First-principles data

* Ca2Pt12Si7 (P-3, trigonal): r²SCAN atomic volume 15.8 Å3/atom
* Y2CuSe (Cmcm, orthorhombic): the RPA on the bulk modulus (on r2SCAN's orbitals) bulk modulus in the random-phase approximation 79.4 GPa
* ordered In0.5Ga0.5N (I-42d, tetragonal): HSE06 formation energy from the elements -0.21 eV atom⁻¹
* Tl3PaF8 (Pm-3m, cubic): r²SCAN atomic volume 19.3 Å3/atom
* YPt3Ge (P4mm): r²SCAN shear modulus G 53 GPa, Young's modulus E 140 GPa
* CaNi2As2 (I4/mmm, tetragonal): r²SCAN density 6.25 g/cm^3, formation energy with respect to competing phases -20 meV atom⁻¹, E_coh per atom 4.15 eV atom⁻¹, total DOS at the Fermi energy 0.46 per eV per atom
* Mn3Al5 (P4/mmm, tetragonal): r²SCAN bulk modulus B 110 GPa
* Ca3Mo2O7 (Cmc21, orthorhombic): r²SCAN density 4.67 g/cm^3, formation energy with respect to competing phases 44 meV atom⁻¹, E_coh per atom 5.82 eV atom⁻¹
* Tc3Pt (P63/mmc, hexagonal): r²SCAN density 14.14 g/cm^3, formation energy with respect to competing phases -200 meV atom⁻¹, E_coh per atom 6.41 eV atom⁻¹, total DOS at the Fermi energy 0.35 per eV per atom
* nickel niobate (P42/mnm, tetragonal): r²SCAN calculated bandgap 2.23 eV [measured: NiNb2O6 (columbite-type orthorhombic, Pbcn): band gap = 2.2 eV]
* ZnSn(BO3)2 (R-3, rhombohedral): r²SCAN formation energy from the elements -2.20 eV atom⁻¹
* TiMnSn4 (P6222, hexagonal): PBEsol+DMFT at 600 K with a fixed double counting smaller of the magnetic-ion shares of the valence and conduction band edge states in DMFT, taken as 0 when no gap exists or a wide band sets it 0.00 %, average long-lived magnetic moment of the Mn atoms from DMFT 2.97 μB